RuPoBr6 (space group No. 148)
functional: r2SCAN+rVV10
mass density: 5.93 g cm⁻³
energy relative to the most stable decomposition products: 77 meV/atom
cohesive energy of the solid: 2.63 eV/atom